Computed values

O(2×1)/Mo(110) with threefold-hollow adsorption at θ_O = 0.5, surface Mo atom (bonded to O and 10 Mo, and to N of the adsorbate; 1.0 Å below the adsorbate-free surface's top heavy atom) beside intact adsorbed NH3, coverage 0.89 per nm² by PBEsol ΔSCF on r2SCAN+rVV10 geometries -> molybdenum 3d5/2 electron binding energy below the Fermi level after calibration against a single experimental peak 228.08 eV, Mo 3d5/2 binding energy shift relative to the substrate peak 0.19 eV